When ZrSiO4 (I41/amd) (temperature: 300) is calculated with HSE06, the lattice thermal conductivity along c at 300 K by the Boltzmann equation in HSE06 is 23.73 W/(m K). Experimentally, it has a thermal conductivity of 4.8 W/(m K) (zircon, along c, 298 K).
We ran r2SCAN+rVV10 on Ba2Pr3Cu4 (#71) and found that its density is 5.80 g/cm³, its energy above competing phases is 50 meV/atom and its states at Fermi level is 0.73 per eV per atom.
When WSiC2 (#194) is calculated with r2SCAN, the formation energy is 0.24 eV per atom.
When PbCu2MoO6 (#61) (temperature: 300) is calculated with Boltzmann equation in r2SCAN+U, the mean width of the phonons, as a share of their frequency, in r2SCAN+U at 300 K is 3.8 % and the share of the lattice thermal conductivity that is tunnelling between modes in r2SCAN+U at 300 K is 46 %.
We ran r2SCAN on In8Pb2Sn (#164) and found that its density is 7.99 g/cm³, its cohesive energy is 2.52 eV/atom and its states at Fermi level is 0.473 per eV per atom.
We ran r2SCAN on the (100) surface of PmCu2BS4 (Ama2) and found that its surface energy is 0.48 J/m².
When Ga3SiAs3 (#146) is calculated with r2SCAN, the calculated band gap is 1.22 eV.
We ran r2SCAN on ordered inverse spinel magnesium gallium oxide(100) surface (#91) and found that its surface energy is 1.70 J/m².
We ran HSE06 on Sc2Pt2BiSb (#115) and found that its magnetic moment is 0.00 μB per atom.
When K6MgCl8 (#139) is calculated with a fit to the RPA's screening (on r2SCAN's bands), the inverse range of the screening is 1.26 Å⁻¹.
When Hf3BeB5 (P-62m) is calculated with r2SCAN, the phonon-limited resistivity at 300 K is 8.4 μΩ cm.
When BiSbS4 (#12) is calculated with r2SCAN+rVV10, the shear modulus is 18 GPa and the Young's modulus is 46 GPa.
We ran r2SCAN+rVV10 on CuAuAl2Te4 (#121) and found that its shear modulus is 22 GPa and its Young's modulus is 59 GPa.
When AgCu3O2 (#166) (temperature: 600, bands: hse06, carriers: electrons, doping: 19) is calculated with r2SCAN's bands fitted to HSE06's (with spin-orbit coupling), the band gap of the bands used, in HSE06 with spin-orbit coupling is 1.82 eV.
When ScInN2 (#187) is calculated with r2SCAN, the formation energy is -0.98 eV per atom.
We ran r2SCAN+rVV10 on CdAl22SiSb24 (#111) and found that its magnetic moment is 0.00 μB per atom.